First-principles data

anticotunnite Cs2S by DFT (LDA) => theoretical VBM–CBM gap 1.88 eV
ordered CaPbTe1.5S0.5 (space group I4/mmm, #139) by DFT (LDA) (remark: doubtful: it includes the strain energy of another functional's geometry) => enthalpy of mixing ΔH_mix from the P4/mmm end members CaPbTe2 and CaPbS2 44.84 meV atom⁻¹
(010)-oriented V2Ti2O7 surface (space group C2/m, #12), 8.6 Å film by DFT-r2SCAN => mean distance to the closest neighbouring atom 1.838 Å, separation of the film's two opposite outermost atomic planes 7.689 Å, shortest interatomic distance 1.786 Å
Sn2PtSe6 (space group R-3, #148), 2D form, 1 layer by r2SCAN+rVV10 => ionization energy 6.37 eV
MoAl2Cu3 (space group C2, #5) by DFT (LDA) (remark: doubtful: it includes the strain energy of another functional's geometry) => enthalpy of mixing ΔH_mix from the R32 end members MoAl5 and MoCu5 -36.57 meV atom⁻¹
chalcopyrite CdSnP2, cadmium-site manganese (Mn_Cd), 1 in 8 by DFT-HSE06 => theoretical largest Eg near the Fermi energy 1.147 eV, theoretical HOMO-LUMO gap 1.147 eV, net spin magnetic moment per cell 5 Bohr magnetons, highest spin magnetic moment among all atomic sites 4.387 Bohr magnetons; vs experiment: undoped CdSnP2 (I-42d): band gap 1.23 eV (77 K, direct, A transition, photoluminescence)
Sr2NbO4 (space group I4/mmm), (100) surface, 4.0 Å film by HSEsol => electron work function 2.27 eV
NaH3O2 (space group Pbca, #61) by rVV10 (remark: doubtful: it relaxed to a cell whose proportions differ from the given one's by over 8%) => electron band mass 0.47 m_e
Nb2VWC3 (space group R3m), neutral W-on-V antisite, 28-atom cell by N12 => DOS within ~0.4 eV of EF 0.408 states/eV per atom
low-cristobalite AlPO4 (space group C222_1, #20), aluminum-site lead (Pb_Al), 1 in 4 by DFT (LDA) (remark: doubtful: it includes the strain energy of another functional's geometry) => substitution energy E_sub 6.85 eV
YTiIr2Al (space group I-4m2, #119) by DFT-r2SCAN => mean atomic volume 18.4 A^3/atom
(110)-oriented TaRuCoZn surface (space group F-43m, #216), 16.9 Å film by BLYP (remark: doubtful: it includes the strain energy of another functional's geometry) => surface energy 1.86 J m⁻²
(0001)-oriented Pt7Pd2 surface (space group P-31m, #162), 6.8 Å film by DFT-HSE06 (remark: doubtful: it includes the strain energy of another functional's geometry) => surface energy 1.58 J m⁻²
SrY2F8 (space group P4/mmm) by DFT-HSE06 => a 5.393 Å, cell parameter along the c axis 5.875 Å
Sr5N2Se2 (space group C2/m, #12) by DFT-HSE06 => enthalpy of formation -1.20 eV per atom
CaPtGa2 (space group Cmcm), (010) surface, 5.0 Å film by r2SCAN+SOC => surface energy 0.97 J m⁻²
SnSb2Te4 (space group R-3m, #166), tin-site cobalt (Co_Sn), 1 in 4 by r2SCAN+rVV10 (remark: doubtful: the moment doesn't fit the electron count, so bands are partly filled on this k-mesh) => theoretical largest Eg near the Fermi energy 0.380 eV, theoretical HOMO-LUMO gap 0.000 eV
PtAgBi6 (space group R-3, #148), neutral platinum-on-silver antisite (Pt_Ag), 32-atom cell by DFT-r2SCAN => mean outward relaxation of the nearest neighbours around the defect -0.140 Å, displacement d_max of the most displaced host atom 0.154 Å
ordered Sb2S0.5Te2.5 (space group C2/m, #12), 2D form, 2 layers by DFT (LDA) => theoretical VBM–CBM gap 0.32 eV
Pd3Al (space group I4/mcm), (101) surface, 8.9 Å film by HISS => DOS within ~0.2 eV of EF 0.215 states/eV per atom
SnSb3 (space group R-3m) by vdW-DF-C09 => DOS within ~0.4 eV of EF 0.344 states/eV per atom
AgGa6Sn (space group P4/mmm), Au substituting for Ag, 1 in 4 by vdW-DF-cx (remark: doubtful: it includes the strain energy of another functional's geometry) => substitution energy E_sub -0.29 eV
Cu3Ge (space group P63/mmc), (10-11) surface, 12.2 Å film by HSE12s => theoretical VBM–CBM gap 0.00 eV
(110)-oriented MoRu3Al2 surface (space group P4/mmm, #123), 4.2 Å film by DFT-r2SCAN => mean distance to the closest neighbouring atom 2.541 Å, separation of the film's two opposite outermost atomic planes 2.239 Å, shortest interatomic distance 2.518 Å